Calculated properties

molybdenum disulfide, S recoil, 2H polytype, bonded to 3 Mo, 150-atom cell at 0 K, at r2SCAN+rVV10's lattice, kicked about 3° off [10-10], 65° from pointing at a bonded neighbour, on a line that passes 1.4 Å from the Mo atom 3.7 Å ahead, one trajectory after a recoil of 15.7 eV by r2SCAN molecular dynamics → primary knock-on atom (PKA) kinetic energy Ek at a simulation time of 38.71 fs 2.89 eV, primary knock-on atom (PKA) kinetic energy Ek at a simulation time of 61.2 fs 0.97 eV, primary knock-on atom (PKA) kinetic energy Ek at a simulation time of 87.09 fs 0.13 eV, primary knock-on atom (PKA) kinetic energy Ek at a simulation time of 134.46 fs 0.25 eV, primary knock-on atom (PKA) kinetic energy Ek at a simulation time of 198.56 fs 0.47 eV, primary knock-on atom (PKA) kinetic energy Ek at a simulation time of 299.13 fs 0.08 eV
SiC in P63mc, recoiling C atom, 4H polytype, on one of the polytype's inequivalent sites, bonded to 4 Si, 192-atom cell at 0 K, kicked about 3° off [0001], 68° from pointing at a bonded neighbour, on a line that passes 0.2 Å from the Si atom 3.1 Å ahead, one trajectory after a recoil of 97.2 eV by r2SCAN molecular dynamics → primary knock-on atom (PKA) kinetic energy Ek at a simulation time of 269.82 fs 0.59 eV, primary knock-on atom (PKA) kinetic energy Ek at a simulation time of 405.03 fs 0.66 eV